{"compound": "In_Al at the 180° (213̄0) domain wall in wurtzite AlN", "system": "array of kinks spaced 2.5 cells apart on an IDB*, wall moves as the kinks move, defect of charge 0, wall area 123 Å²/defect", "method": "PBEsol on r2SCAN+rVV10 geometries", "remark": "not checked against measurements", "energy barrier for the DW to step through the point defect, easy direction of motion [eV]": 1.279, "energy barrier for the domain wall to step through the defect in the harder direction [eV]": 1.287, "overall DW propagation barrier across the defect site (easier direction) [eV]": 1.565, "overall energy barrier for the domain wall to pass the defect, harder direction [eV]": 1.574, "domain-wall propagation barrier in the absence of the defect, at equal wall area [eV]": 1.397}
{"compound": "Lu_Al at the 180° (101̄0) domain wall in wurtzite AlN", "system": "zigzag-type IDB*, defect charge state 0, defect coverage of one per 185 Å² of wall, planar wall displacement", "method": "r2SCAN on r2SCAN+rVV10 geometries", "remark": "not checked against measurements", "energy barrier for the DW to step through the point defect, easy direction of motion [eV]": 5.980, "energy barrier for the domain wall to step through the defect in the harder direction [eV]": 6.098, "overall DW propagation barrier across the defect site (easier direction) [eV]": 6.059, "overall energy barrier for the domain wall to pass the defect, harder direction [eV]": 6.098, "domain-wall propagation barrier in the absence of the defect, at equal wall area [eV]": 6.017}
{"compound": "a vacancy of O at the 180° domain wall on (100) in polar orthorhombic (Pca21) HfO2", "system": "with the tetragonal pattern kept and the polar layers in register, charge +1, defect at (0.25, 0.75, 0.25) of the non-polar parent's cell, 3-fold O site, one defect per 51 Å² of wall, wall moving with oxygen staying in its cation tetrahedron", "method": "LDA on r2SCAN+rVV10 geometries", "remark": "not checked against measurements; the wall slides freely from some places; the fixed cell favours places midway through a step; depends on the cell's width; uncorrected for its images' field, which can attract the wall", "energy barrier for the DW to step through the point defect, easy direction of motion [eV]": 0.057, "energy barrier for the domain wall to step through the defect in the harder direction [eV]": 0.071, "overall DW propagation barrier across the defect site (easier direction) [eV]": 0.543, "overall energy barrier for the domain wall to pass the defect, harder direction [eV]": 0.546}
{"compound": "Zr substituting for Hf at the 180° domain wall on (010) in ferroelectric orthorhombic (Pca2_1) Hf₀.₅Zr₀.₅O₂", "system": "tetragonal pattern preserved, polar layers aligned, layered cation order alternating along c, ε = +1% biaxial ⊥ polar axis, q = 0, site (0, 0, 0) in the non-polar parent cell, 53 Å² of wall per defect, O kept within its cation tetrahedron during wall motion", "method": "LDA on r2SCAN+rVV10 geometries", "remark": "not checked against measurements; may be far too low, as this method favours a form midway through the step", "energy barrier for the DW to step through the point defect, easy direction of motion [eV]": 0.102, "energy barrier for the domain wall to step through the defect in the harder direction [eV]": 0.129, "domain-wall propagation barrier in the absence of the defect, at equal wall area [eV]": 0.138}
{"compound": "Sc_Zn at the 180° (213̄0) domain wall in wurtzite ZnO", "system": "array of kinks spaced 2.5 cells apart on an IDB*, wall moves as the kinks move, defect of charge +1, wall area 89 Å²/defect", "method": "r2SCAN on r2SCAN+rVV10 geometries", "remark": "not checked against measurements; uncorrected for its images' field, which can attract the wall", "energy barrier for the DW to step through the point defect, easy direction of motion [eV]": 0.205, "energy barrier for the domain wall to step through the defect in the harder direction [eV]": 0.206, "overall DW propagation barrier across the defect site (easier direction) [eV]": 0.547, "overall energy barrier for the domain wall to pass the defect, harder direction [eV]": 0.547}
{"compound": "tetragonal Fe-doped BaTiO₃ with the Fe_Ti–V_O pair sitting at its 180° (100) domain wall", "system": "a and b held at SrTiO₃ values, defect charge +1, coordinates (0.5, 0.5, 0.5) and (0, 0.5, 0.5) referred to the paraelectric parent cell, one complex in 65 Å² of wall, propagation under a planar-wall constraint", "method": "r2SCAN on r2SCAN+rVV10 geometries", "remark": "not checked against measurements; uncorrected for its images' field, which can attract the wall", "energy barrier for the DW to step through the point defect, easy direction of motion [eV]": 0.191, "energy barrier for the domain wall to step through the defect in the harder direction [eV]": 0.221, "overall DW propagation barrier across the defect site (easier direction) [eV]": 0.377, "overall energy barrier for the domain wall to pass the defect, harder direction [eV]": 0.387}
{"compound": "Si_Ga at the 180° (112̄0) domain wall in wurtzite GaN", "system": "armchair-type IDB, defect with net charge +1e, defect coverage of one per 114 Å², planar wall displacement", "method": "LDA on r2SCAN+rVV10 geometries", "remark": "not checked against measurements; uncorrected for its images' field, which can attract the wall", "energy barrier for the DW to step through the point defect, easy direction of motion [eV]": 2.715, "energy barrier for the domain wall to step through the defect in the harder direction [eV]": 2.715, "overall DW propagation barrier across the defect site (easier direction) [eV]": 2.715, "overall energy barrier for the domain wall to pass the defect, harder direction [eV]": 2.715}